Computed values

| crystal | symmetry | case | theory | result |
|---|---|---|---|---|
| silver indium gallium sulfide Ag₃InGa₂S₆ | I4̄ | - | DD-RSH-CAM | calculated electronic band gap from the dielectric-dependent range-separated hybrid DD-RSH-CAM 2.57 eV |
| Sc-Ni compound Sc₃Ni₂ | R3̄ | - | r²SCAN | mass density 4.65 g/cc; decomposition energy (negative if stable) 36 meV per atom; cohesive energy 4.63 eV per atom; electronic density of states at the Fermi level N(EF) 1.22 per eV per atom |
| copper gallium sulfide Cu₃GaS₄ | I4̄2m | neutral missing Cu atom (VCu) | r²SCAN | ΔM_tot per vacancy 0.00 μ_B |
| GdNO₄ | Aem2 | - | r²SCAN | maximum local magnetic moment 6.85 μ_B; saturation magnetization 0.00 T; energetic preference for ferromagnetism over the lowest-lying alternative ordering -4 meV per magnetic atom |